compound  case  theory  average in-plane stress (positive = tensile, negative = compressive) [GPa]
La-substituted m-phase HfO2 (P21/c) with a La cation fraction of 6.25% and a compensating O-vacancy fraction of 1.56%  epitaxially strained to the (001) plane of the polar phase at +3% biaxial strain, in its own lowest-energy orientation, single Hf30La2O63 SQS  r²SCAN+rVV10  3.3
Ce-doped polar orthorhombic ZrO2 (Pca2₁) with Ce on 12.5% of cation sites  (001) film, +2% biaxial strain, one Zr28Ce4O64 SQS  r²SCAN+rVV10  7.4